Calculated properties

| compound | system | method | remark | direction-averaged optical permittivity |
|---|---|---|---|---|
| vacancy-compensated monoclinic P21/c HfO2 (6.25 cation% La, 1.56% of O sites vacant) with the dopants in successively filled adjacent cation layers perpendicular to [010] of the polar phase | stress-free, Hf30La2O63 cell | DFT (r2SCAN) | not checked against measurements | 4.54 |
| Sc/W co-substituted Pca2₁ ZrO2 (Sc on 12.5% of cation sites, W on 6.25% of cation sites) | stress-free, one quasi-random Zr26Sc4W2O64 cell | DFT (LDA) | not checked against measurements | 5.62 |
| P21/c monoclinic phase of Hf0.5Zr0.5O2 with Ga dopants on 3.12% of cation sites and P co-dopants on 3.12% | stress-free, one quasi-random Hf15Zr15GaPO64 cell | hybrid DFT (HSE06) | not checked against measurements | 4.31 |
| (Mg, Ta)-codoped t-ZrO2 (P42/nmc) with dopants on 6.25% and 12.5% of cation sites, respectively | stress-free, one quasi-random Zr26Ta4Mg2O64 cell | r2SCAN+rVV10 | not checked against measurements | 5.06 |
| (Si, Sn)-codoped t-ZrO2 (P42/nmc) with dopants on 3.12% and 3.12% of cation sites, respectively | stress-free, one quasi-random Zr30SiSnO64 cell | DFT (r2SCAN) | not checked against measurements | 4.99 |
| polar Pca2₁ ZrO2 containing Tb on 18.8% of cation sites together with compensating O-site vacancies on 4.69% of O sites | stress-free, one quasi-random Zr26Tb6O61 cell | DFT (r2SCAN) | not checked against measurements; the polar phase is strongly distorted; a more distorted form of the stress-free polar phase is lower | 4.81 |
| tetragonal (P42/nmc) HfO2 with La on 12.5% of the cation sites and compensating vacancies on 3.12% of the O sites, with the dopants filling adjacent cation planes in turn, normal to the polar phase's b axis | stress-free, Hf28La4O62 cell | hybrid DFT (HSE06) | not checked against measurements; the tetragonal cell is distorted, and is tetragonal only on average | 4.39 |
| Ca/W co-substituted Pca2₁ HfO2 (Ca on 6.25% of cation sites, W on 6.25% of cation sites) | stress-free, one quasi-random Hf28Ca2W2O64 cell | DFT (LDA) | not checked against measurements | 5.29 |
| polar Pca2₁ Hf0.75Zr0.25O2 containing Y on 12.5% of cation sites together with compensating O-site vacancies on 3.12% of O sites | stress-free, one quasi-random Hf21Zr7Y4O62 cell | hybrid DFT (HSE06) | not checked against measurements | 4.34 |
| P21/c-phase Hf0.5Zr0.5O2 with 6.25% of the cation sites taken by Sc and 3.12% of the anion sites taken by Cl | stress-free, one quasi-random Hf15Zr15Sc2O62Cl2 cell | hybrid DFT (HSE06) | not checked against measurements | 4.45 |